r²SCAN+rVV10 gives SmYbSe3 in Cmcm a plasma frequency of 0.60 eV, a rms Fermi velocity of 1.29 ×10⁵ m/s, a resistivity times mean free path of 258 ×10⁻¹⁶ Ω m², a lowest plasma frequency of 0.44 eV, a highest plasma frequency of 0.76 eV and a resistivity times mean free path along best axis of 197 ×10⁻¹⁶ Ω m².

r²SCAN predicts that Y2MgIn in P4/mmm, #123 has a plasma frequency of 3.55 eV, a rms Fermi velocity of 4.14 ×10⁵ m/s, a resistivity times mean free path of 17.3 ×10⁻¹⁶ Ω m², a lowest plasma frequency of 3.47 eV, a highest plasma frequency of 3.72 eV and a resistivity times mean free path along best axis of 15.9 ×10⁻¹⁶ Ω m².

r²SCAN predicts that YbPd2Sn in Fm-3m, #225 has a plasma frequency of 5.07 eV, a rms Fermi velocity of 2.97 ×10⁵ m/s, a resistivity times mean free path of 9.86 ×10⁻¹⁶ Ω m² and a spin polarisation of current of 36 %.

r²SCAN gives Pd2Al13 in P-1 a plasma frequency of 6.35 eV, a rms Fermi velocity of 8.35 ×10⁵ m/s, a resistivity times mean free path of 11.1 ×10⁻¹⁶ Ω m², a lowest plasma frequency of 5.78 eV, a highest plasma frequency of 7.02 eV and a resistivity times mean free path along best axis of 9.39 ×10⁻¹⁶ Ω m².

r²SCAN gives Fe5Rh6Pt in Cmmm a plasma frequency of 4.44 eV, a rms Fermi velocity of 4.45 ×10⁵ m/s, a resistivity times mean free path of 15.1 ×10⁻¹⁶ Ω m², a lowest plasma frequency of 4.40 eV, a highest plasma frequency of 4.50 eV and a resistivity times mean free path along best axis of 14.1 ×10⁻¹⁶ Ω m².

r²SCAN predicts that Fe6CoRh in P4/mmm, #123 has a plasma frequency of 5.42 eV, a rms Fermi velocity of 6.45 ×10⁵ m/s, a resistivity times mean free path of 12.6 ×10⁻¹⁶ Ω m², a lowest plasma frequency of 5.38 eV, a highest plasma frequency of 5.50 eV and a resistivity times mean free path along best axis of 12.1 ×10⁻¹⁶ Ω m².

r²SCAN gives MnB4 in Pnnm, #58 a plasma frequency of 2.52 eV, a rms Fermi velocity of 5.66 ×10⁵ m/s, a resistivity times mean free path of 46.2 ×10⁻¹⁶ Ω m², a lowest plasma frequency of 1.52 eV, a highest plasma frequency of 3.06 eV and a resistivity times mean free path along best axis of 32.2 ×10⁻¹⁶ Ω m².

r²SCAN gives ordered LaNi2As0.5P1.5 in P-4m2, #115 a plasma frequency of 3.66 eV, a rms Fermi velocity of 4.70 ×10⁵ m/s, a resistivity times mean free path of 18.3 ×10⁻¹⁶ Ω m², a lowest plasma frequency of 2.60 eV, a highest plasma frequency of 4.09 eV and a resistivity times mean free path along best axis of 14.4 ×10⁻¹⁶ Ω m².

r²SCAN predicts that HfMnCo2 in Fm-3m, #225 has a plasma frequency of 4.38 eV, a rms Fermi velocity of 5.20 ×10⁵ m/s, a resistivity times mean free path of 13.9 ×10⁻¹⁶ Ω m² and a spin polarisation of current of 69 %.

r²SCAN predicts that Pd4CuSn in C2/m, #12 has a plasma frequency of 5.92 eV, a rms Fermi velocity of 7.30 ×10⁵ m/s, a resistivity times mean free path of 10.6 ×10⁻¹⁶ Ω m², a lowest plasma frequency of 5.30 eV, a highest plasma frequency of 6.22 eV and a resistivity times mean free path along best axis of 9.78 ×10⁻¹⁶ Ω m².

r²SCAN gives ScMgZrAl in F-43m, #216 a plasma frequency of 2.68 eV, a rms Fermi velocity of 2.98 ×10⁵ m/s and a resistivity times mean free path of 22.7 ×10⁻¹⁶ Ω m².

r²SCAN predicts that Ti4NiN2 in Cmcm has a plasma frequency of 3.18 eV, a rms Fermi velocity of 2.78 ×10⁵ m/s, a resistivity times mean free path of 14.2 ×10⁻¹⁶ Ω m², a lowest plasma frequency of 2.15 eV, a highest plasma frequency of 4.12 eV and a resistivity times mean free path along best axis of 8.83 ×10⁻¹⁶ Ω m².

r²SCAN gives TiNbAl in P6_3/mmc, #194 a plasma frequency of 3.22 eV, a rms Fermi velocity of 4.20 ×10⁵ m/s, a resistivity times mean free path of 20.7 ×10⁻¹⁶ Ω m², a lowest plasma frequency of 2.90 eV, a highest plasma frequency of 3.77 eV and a resistivity times mean free path along best axis of 14.3 ×10⁻¹⁶ Ω m².

r²SCAN gives Sr2PtCu3Sb4 in P-4m2, #115 a plasma frequency of 4.24 eV, a rms Fermi velocity of 6.35 ×10⁵ m/s, a resistivity times mean free path of 19.4 ×10⁻¹⁶ Ω m², a lowest plasma frequency of 3.07 eV, a highest plasma frequency of 4.72 eV and a resistivity times mean free path along best axis of 16.1 ×10⁻¹⁶ Ω m².

r²SCAN gives BaNiRhAs2 in I-4m2 a plasma frequency of 4.27 eV, a rms Fermi velocity of 4.29 ×10⁵ m/s, a resistivity times mean free path of 12.4 ×10⁻¹⁶ Ω m², a lowest plasma frequency of 3.10 eV, a highest plasma frequency of 4.74 eV and a resistivity times mean free path along best axis of 9.73 ×10⁻¹⁶ Ω m².

r²SCAN predicts that Sc6Ag5Au in Cmmm has a plasma frequency of 4.53 eV, a rms Fermi velocity of 4.85 ×10⁵ m/s, a resistivity times mean free path of 12.3 ×10⁻¹⁶ Ω m², a lowest plasma frequency of 4.33 eV, a highest plasma frequency of 4.82 eV and a resistivity times mean free path along best axis of 11.3 ×10⁻¹⁶ Ω m².

r²SCAN predicts that DyZnGa in P63/mmc has a plasma frequency of 3.85 eV, a rms Fermi velocity of 5.49 ×10⁵ m/s, a resistivity times mean free path of 21.1 ×10⁻¹⁶ Ω m², a lowest plasma frequency of 2.41 eV, a highest plasma frequency of 4.39 eV and a resistivity times mean free path along best axis of 17.4 ×10⁻¹⁶ Ω m².

r²SCAN predicts that YAu2In in P63/mmc has a plasma frequency of 4.89 eV, a rms Fermi velocity of 6.44 ×10⁵ m/s, a resistivity times mean free path of 14.5 ×10⁻¹⁶ Ω m², a lowest plasma frequency of 4.10 eV, a highest plasma frequency of 5.24 eV and a resistivity times mean free path along best axis of 13.2 ×10⁻¹⁶ Ω m².

r²SCAN predicts that Y3CuAl3Ge2 in P-62m, #189 has a plasma frequency of 3.49 eV, a rms Fermi velocity of 4.96 ×10⁵ m/s, a resistivity times mean free path of 20.7 ×10⁻¹⁶ Ω m², a lowest plasma frequency of 3.00 eV, a highest plasma frequency of 3.71 eV and a resistivity times mean free path along best axis of 18.4 ×10⁻¹⁶ Ω m².

r²SCAN predicts that Li2TaVS4 in P-6m2 has a plasma frequency of 0.42 eV, a rms Fermi velocity of 1.13 ×10⁵ m/s, a resistivity times mean free path of 359 ×10⁻¹⁶ Ω m², a lowest plasma frequency of 0.24 eV, a highest plasma frequency of 0.48 eV and a resistivity times mean free path along best axis of 271 ×10⁻¹⁶ Ω m².

r²SCAN gives Ta6WRh in I4/mmm, #139 a plasma frequency of 5.35 eV, a rms Fermi velocity of 5.71 ×10⁵ m/s, a resistivity times mean free path of 11.0 ×10⁻¹⁶ Ω m², a lowest plasma frequency of 4.17 eV, a highest plasma frequency of 5.85 eV and a resistivity times mean free path along best axis of 9.10 ×10⁻¹⁶ Ω m².

r²SCAN gives CeRhSi3 in I4mm, #107 a plasma frequency of 2.48 eV, a rms Fermi velocity of 3.24 ×10⁵ m/s, a resistivity times mean free path of 28.2 ×10⁻¹⁶ Ω m², a lowest plasma frequency of 2.42 eV, a highest plasma frequency of 2.59 eV and a resistivity times mean free path along best axis of 26.0 ×10⁻¹⁶ Ω m².

r²SCAN predicts that NbGe2 in Fddd has a plasma frequency of 3.66 eV, a rms Fermi velocity of 4.98 ×10⁵ m/s, a resistivity times mean free path of 20.4 ×10⁻¹⁶ Ω m², a lowest plasma frequency of 2.71 eV, a highest plasma frequency of 4.81 eV and a resistivity times mean free path along best axis of 13.7 ×10⁻¹⁶ Ω m².

r²SCAN gives Sr3Rh6Bi5 in Pmmn, #59 a plasma frequency of 2.57 eV, a rms Fermi velocity of 3.09 ×10⁵ m/s, a resistivity times mean free path of 24.5 ×10⁻¹⁶ Ω m², a lowest plasma frequency of 1.38 eV, a highest plasma frequency of 3.58 eV and a resistivity times mean free path along best axis of 13.1 ×10⁻¹⁶ Ω m².